compound, symmetry, system, method, remark, result
P2SbSn4(11-20) surface, "R-3m, #166", 10.2 Å film, DFT-r2SCAN, -, surface energy 0.41 J/m2
Au3MgZn4(010) surface, "C2/m, #12", 7.3 Å film, DFT-HSE06, doubtful: it includes the strain energy of another functional's geometry, surface energy 1.07 J/m2
NbO5Ta, "P4/nmm, #129", -, RS-DDH, -, calculated band gap 4.48 eV
Ir2P2Y(100) surface, "P4/nmm, #129", 6.1 Å film, HISS, doubtful: it includes the strain energy of another functional's geometry, surface energy 1.55 J/m2
Mo5Ni4Ru6Ta, "Fmm2, #42", -, MACE-MPA-0 (machine-learned potential), -, volume 13.9 Å³/atom
Mo2RhPt, P4/mmm, "neutral Mo vacancy, 32-atom cell", r2SCAN+SOC, -, density of states within about 0.4 eV of the Fermi level 0.705 states/eV per atom
Bi6S11I, C2/m, close pair, rVV10, -, interaction energy of the pair (negative for attraction) -1.319 eV
Ca5GePd2, "Fmmm, #69", "V(Pd)^{0} defect (site 2 of 2), 32-atom cell", DFT-PBEsol, -, density of states within about 0.4 eV of the Fermi level 0.578 states/eV per atom
Co2ZnAl3, P4/mmm, "(110) surface, 4.0 Å film", DFT-HSE06, doubtful, density of states within about 0.2 eV of the Fermi level 0.288 states/eV per atom; spin polarisation near the Fermi level -26.42 %
F2MnS2Sr2, "P-4m2, #115", "Sr(Mn)^{0} defect, 28-atom cell", DFT-PBEsol, -, calculated widest gap near the Fermi level 1.660 eV; calculated gap between filled and empty levels 1.660 eV
rhenium ditelluride, "P-1, #2", "2D sheet, 1 layer", HSE12, -, electron affinity 3.47 eV
ZrSnS3Se, Pmn21, "sheet, 5 layers", rMS-RPBEl, -, calculated smallest direct gap 0.872 eV